Computed values

compound  space group  system  method  result
Co-Ag-Al compound Co2AgAl  P-6m2  -  WC  calculated bandgap 0.00 eV
cubic perovskite BaMoO3  -  -2% biaxial strain in the (110) plane  rev-vdW-DF2  calculated bandgap 0.00 eV
Ga2SeTe2  -  2D form, on the lattice of Sc2SeTe2  PBEsol  WF 5.29 eV
ZrCl4  P2/c  -1.2% biaxial strain in the (001) plane  PBE+D3(BJ)  strain energy 0.863 meV/atom; average in-plane normal stress (+ tensile, − compressive) -0.281 GPa